{"formula": "diamond cubic Si", "sg": "Fd3̄m, cubic", "case": "substitutional yttrium, charge 0, spin 1/2, about C1 symmetry, nucleus: Si with 4 Si at 2.34 to 2.36 Å, 5.27 Å from the atom with the most spin", "xc": "HSE06", "remark": "sensitive to the k-mesh; the isotropic part lacks core polarization", "²⁹Si A-tensor principal component of least magnitude [MHz]": -21.0, "intermediate-magnitude principal value of the ²⁹Si hyperfine tensor [MHz]": -21.2, "²⁹Si A-tensor eigenvalue of greatest magnitude [MHz]": -32.8}